Simulation summary

- Y<sub>3</sub>As<sub>2</sub>Bi (P-3m1), ordered P-3m1 structure with 17% unlike-atom pairs: DFT-LDA (remark: doubtful: it includes the strain energy of another functional's geometry) total energy with respect to the P-3m1 configuration with 33% unlike-atom pairs -0.925 meV atom⁻¹
- Sn3SeTe2 (P3m1), P3m1 order with 33% unlike pairs: DFT (PBEsol) total energy with respect to the P-3m1 configuration with 33% unlike-atom pairs 0.001 meV atom⁻¹
- Al<sub>3</sub>SbAs<sub>2</sub> (P-3m1), ordered P3m1 structure with 17% unlike-atom pairs: TPSS (remark: doubtful: it includes the strain energy of another functional's geometry) total energy with respect to the P-3m1 configuration with 33% unlike-atom pairs 7.012 meV atom⁻¹